orthorhombic Mn2SnTe4 (Cmmm) was studied in DFT-r2SCAN (remark: not the ground state), where its density equals 6.172 g cm⁻³, its nearest-neighbor distance averaged over all atoms equals 2.922 angstrom, its cell length a equals 8.296 angstrom, its b equals 11.69 angstrom, its c equals 4.099 angstrom and its Te-site bond distance averaged over the first neighbor shell equals 2.928 angstrom.

Within DFT-r2SCAN, tetragonal AlCo2Ni (P4/mmm) is found to have a density of 7.509 g cm⁻³, a nearest-neighbor distance averaged over all atoms of 2.424 angstrom, a cell length a of 3.429 angstrom, a c of 3.829 angstrom and a ⟨dNN⟩ (Al site, 12-fold coordination) of 2.521 angstrom.

monoclinic Sr4S2BrCl3 (Cm) was studied in DFT-r2SCAN, where its density equals 3.220 g cm⁻³, its nearest-neighbor distance averaged over all atoms equals 2.930 angstrom, its cell length a equals 20.08 angstrom, its b equals 4.387 angstrom, its c equals 7.598 angstrom and its conventional-cell β equals 112.2 deg.

orthorhombic BaAg2InSn (Imm2) was studied in DFT-r2SCAN, where its density equals 7.132 g cm⁻³, its nearest-neighbor distance averaged over all atoms equals 2.953 angstrom, its cell length a equals 4.830 angstrom, its b equals 4.936 angstrom, its c equals 11.46 angstrom and its ⟨dNN⟩ (In site, 5-fold coordination) equals 2.861 angstrom.